Q: What does r2SCAN+rVV10 give for a vacuum-separated ZrO2 (011) slab containing 8 cation planes and constructed from the antipolar orthorhombic structure (space group Pbca) (6 adsorbed H2O per face per 74 Å² surface unit cell, indices based on a 10.1 × 5.3 × 5.1 Å unit cell) (remark: not checked against measurements)?
A: The surface stress σs parallel to the 7.32 Å side of the cell (+ tensile, − compressive) is 1.57 N/m, the tension-positive surface stress at right angles to the cell's 7.32 Å side is -0.38 N/m and the magnitude of the surface shear stress along the 7.32 Å cell edge is 0.33 N/m.